{"compound": "Sb4Te4SeS", "space_group": "P2/m", "method": "LDA", "ΔE_f [eV per atom]": -0.2}
{"compound": "AsRbS2", "space_group": "Cc", "method": "SevenNet-0 (machine-learned potential)", "ΔE_f [eV per atom]": -0.7}
{"compound": "CF2N2Sr2", "space_group": "P-3m1", "method": "PET-MAD-S 1.6 (machine-learned potential)", "ΔE_f [eV per atom]": -2.4}
{"compound": "Rb2CaPbO4", "space_group": "P2/m", "method": "optB88-vdW", "ΔE_f [eV per atom]": -2.0}
{"compound": "BHfSTi", "space_group": "P-3m1", "method": "LDA", "remark": "doubtful: it includes the strain energy of another functional's geometry", "ΔE_f [eV per atom]": -1.2}
{"compound": "scandium aluminum oxide (ScAlO3)", "space_group": "R32", "method": "RPA@r2SCAN", "ΔE_f [eV per atom]": -3.5}
{"compound": "strontium titanium bromide (SrTiBr6)", "space_group": "R-3m", "method": "GGA-PBEsol", "ΔE_f [eV per atom]": -1.6}
{"compound": "Ge3Hf4SiZr4", "space_group": "I4mm", "method": "PET-MAD-S 1.6 (machine-learned potential)", "ΔE_f [eV per atom]": -0.7}
{"compound": "Sr-Mg-Zn compound SrMg2Zn2", "space_group": "C2/m", "method": "WC", "ΔE_f [eV per atom]": -0.1}
{"compound": "KRbSeTe", "space_group": "P3m1", "method": "RPA@r2SCAN", "ΔE_f [eV per atom]": -1.1}
{"compound": "SrZrPt2Zn2", "space_group": "P-3m1", "method": "GGA-PBEsol", "ΔE_f [eV per atom]": -0.7}
{"compound": "Ag2Al2SO3", "space_group": "Pc", "method": "MACE-MPA-0 (machine-learned potential)", "ΔE_f [eV per atom]": -1.7}